Simulation summary

Q: What does r2SCANh give for YSc<sub>2</sub>AlN<sub>4</sub> (Pmmm) (remark: doubtful: it includes the strain energy of another functional's geometry)?
A: The mixing energy relative to YSc<sub>3</sub>N<sub>4</sub> and YAl<sub>3</sub>N<sub>4</sub> in the Pmmm structure is 14.64 meV per atom.